formula & space group & case & method & remark & result \\
\hline
monoclinic hafnium(IV) oxide & P2_1/c & hydrogen at an interstitial site adjacent to sulfur incorporated on the oxygen sublattice & DFT-HSE06 & a level of S_O–H_i may be missing & pair binding energy ((S_O-H_i)[3+] from S_O[2+] + H_i[+], positive means attraction) -0.02 eV; pair binding energy ((S_O-H_i)[+] from S_O[0] + H_i[+], positive means attraction) 0.37 eV; pair binding energy ((S_O-H_i)[-] from S_O[0] + H_i[-], positive means attraction) 0.37 eV \\
α-aluminum(III) oxide & R-3c & nitrogen incorporated on the oxygen sublattice adjacent to carbon incorporated on the aluminum sublattice & DFT-r2SCAN & C_Al–N_O(+4) has rearranged away from the named sites & pair binding energy ((C_Al-N_O)[4+] from C_Al[+] + N_O[3+], positive means attraction) 2.63 eV \\
monoclinic zirconium(IV) oxide & P2_1/c & fluorine at an interstitial site adjacent to strontium incorporated on the zirconium sublattice & DFT-HSE06 & Sr_Zr–F_i(0) can rearrange into a lower defect; the host may rearrange around Sr_Zr–F_i(0); Sr_Zr–F_i can rearrange into a lower defect; the host may rearrange around Sr_Zr(0); the host may rearrange around F_i(0); F_i can rearrange into a lower defect & pair binding energy (neutral defects, positive means attraction) 1.67 eV \\
quartz (silicon(IV) oxide) & P3_221 & silicon monovacancy adjacent to fluorine incorporated on the oxygen sublattice & DFT-HSE06 & - & pair binding energy ((F_O-V_Si)[+] from F_O[+] + V_Si[0], positive means attraction) 3.02 eV; pair binding energy ((F_O-V_Si)[0] from F_O[+] + V_Si[-], positive means attraction) 4.71 eV \\
β-gallium sesquioxide & C2/m & indium incorporated on the gallium sublattice adjacent to indium incorporated on the gallium sublattice & DFT-r2SCAN & - & pair binding energy ((In_Ga-In_Ga)[0] from In_Ga[0] + In_Ga[0], positive means attraction) 0.01 eV \\
cubic yttrium sesquioxide & Ia-3 & nitrogen incorporated on the oxygen sublattice adjacent to aluminum incorporated on the yttrium sublattice & PBE0 & - & pair binding energy ((Al_Y-N_O)[4+] from Al_Y[0] + N_O[4+], positive means attraction) 2.18 eV; pair binding energy ((Al_Y-N_O)[3+] from Al_Y[0] + N_O[3+], positive means attraction) 2.33 eV; pair binding energy ((Al_Y-N_O)[2+] from Al_Y[0] + N_O[2+], positive means attraction) 1.67 eV; pair binding energy ((Al_Y-N_O)[0] from Al_Y[0] + N_O[0], positive means attraction) 0.63 eV; pair binding energy ((Al_Y-N_O)[-] from Al_Y[0] + N_O[-], positive means attraction) 0.28 eV \\
HfZrO4 & Pc & Sc on Hf's site next to Y on Hf's site, an ordered alloy & DFT-r2SCAN & the host may rearrange around Sc_Hf–Y_Hf(+1); the host may rearrange around Sc_Hf(+1) & pair binding energy ((Sc_Hf-Y_Hf)[+] from Sc_Hf[+] + Y_Hf[0], positive means attraction) 0.12 eV \\
4H-carborundum & - & silicon monovacancy adjacent to antisite carbon on the silicon sublattice & DFT-HSE06 & C_Si–v_Si(+1) can rearrange into a lower defect; C_Si–v_Si can rearrange into a lower defect; v_Si can rearrange into a lower defect & pair binding energy (EF at the VBM, positive means attraction) 0.81 eV \\
aluminium nitride & - & zinc incorporated on the aluminum sublattice adjacent to gallium incorporated on the aluminum sublattice & PBE0 & - & pair binding energy ((Ga_Al-Zn_Al)[+] from Ga_Al[0] + Zn_Al[+], positive means attraction) 0.02 eV; pair binding energy ((Ga_Al-Zn_Al)[0] from Ga_Al[0] + Zn_Al[0], positive means attraction) 0.00 eV; pair binding energy ((Ga_Al-Zn_Al)[-] from Ga_Al[0] + Zn_Al[-], positive means attraction) -0.02 eV \\
gallium mononitride & - & gallium self-interstitial adjacent to boron incorporated on the gallium sublattice & DFT-HSE06 & - & pair binding energy (neutral defects, positive means attraction) 3.66 eV \\